DFT results

## CuIn2SbSe2 in I-4m2
HSE06 results
remark: doubtful: the gap is so narrow that the bands may be inverted
hole effective mass m$_{h}$* harmonically averaged over directions: 0.097 m_0

## CuAuZnGeS$_{4}$ in I-4
PBEsol results
remark: doubtful: the gap is so narrow that the bands may be inverted
hole effective mass m$_{h}$* harmonically averaged over directions: 0.154 m_0

## Cs$_{3}$Na$_{3}$P$_{2}$ in R-3m
BLYP results
remark: doubtful
hole effective mass m$_{h}$* harmonically averaged over directions: 2.089 m_0

## Ca$_{2}$SnI$_{6}$ in C2/m
r2SCAN+rVV10 results
hole effective mass m$_{h}$* harmonically averaged over directions: 0.910 m_0

## RbPbIrH$_{6}$ in F-43m
r2SCAN results
remark: doubtful
hole effective mass m$_{h}$* harmonically averaged over directions: 3.394 m_0

## Rb$_{3}$SbSe$_{4}$ in I-43m
PBEsol results
hole effective mass m$_{h}$* harmonically averaged over directions: 1.506 m_0
elastic tensor component C$_{11}$: 29.46 GPa
elastic tensor component C$_{12}$: 5.09 GPa
elastic tensor component C$_{44}$: -1.53 GPa

## RbCu$_{3}$Se$_{2}$ in P-3m1
HLE17 results
hole effective mass m$_{h}$* harmonically averaged over directions: 0.918 m_0

## NaLiCo2O4 in R-3m, 1 + 1 superlattice
EV93 results
hole effective mass m$_{h}$* harmonically averaged over directions: 3.977 m_0

## tetragonal Cs4OBrI in I4mm
r2SCAN results
remark: doubtful
hole effective mass m$_{h}$* harmonically averaged over directions: 1.092 m_0

## Be3Zn3SeTe5 in P3m1
PBEsol results
hole effective mass m$_{h}$* harmonically averaged over directions: 0.323 m_0
Hill-averaged shear modulus G$_{H}$: 30.93 GPa
E$_{Hill}$: 78.51 GPa
elastic tensor component C$_{11}$: 99.11 GPa
elastic tensor component C$_{12}$: 37.06 GPa

## FrRuCl$_{2}$F$_{4}$ in P-1
HSE06 results
remark: not the ground state; doubtful
hole effective mass m$_{h}$* harmonically averaged over directions: 2.159 m_0

## AgCuCdSiS$_{4}$ in I-4
PBEsol results
hole effective mass m$_{h}$* harmonically averaged over directions: 0.443 m_0
Hill-averaged shear modulus G$_{H}$: 23.87 GPa
E$_{Hill}$: 64.94 GPa
elastic tensor component C$_{11}$: 101.4 GPa
elastic tensor component C$_{12}$: 70.82 GPa